At the RPBE level, Cu occupying Al sites at the coincidence-lattice interface of NiAl(110) against Ta-terminated TaN(0001) (WC structure) (one impurity atom per 1.51 nm², near-coincidence match of 13:20 surface cells, in-plane rotation 16.1°, misfit accommodated by straining TaN 1.5% and -0.6%) (remark: not checked against measurements; an idealized interface, with no sites tried inside the TaN) shows a segregation energy from a substitutional site in bulk NiAl (negative if bound) (most stable site) of -0.47 eV.